Calculated properties

* methylated amorphous SiO₂ with 2.8 × 10¹⁴ Si-CH₃/cm² and 1.4 × 10¹⁴ OH/cm² (SiOCH model), reaction OH* + AcOH → OAc* + H2O (AcOH = acetic acid), lateral cell area 1.45 nm², under 10 Pa of gas: transition-state theory on HSE06-D3(BJ)//r2SCAN+rVV10 (remark: not checked against measurements; a lower, reacted state exists; one patch of a glass that a learned potential made; the slab may have a lower form) Arrhenius activation energy of desorption of the gaseous product (250 °C) 0.27 eV, log10 of the rate constant of desorption of the gaseous product in s⁻¹ (250 °C) 12.5
* H-covered InP(110) at a coverage of 16.3 H atoms/nm², starting from the clean surface, 1.47 nm² supercell: rev-vdW-DF2//r2SCAN+rVV10 (remark: a rebuilt layer, which a real surface needn't reach; r2SCAN+rVV10 missed its lab check on level shifts) shift of the vacuum level from the unmodified surface (against the potential deep in the slab) -1.08 eV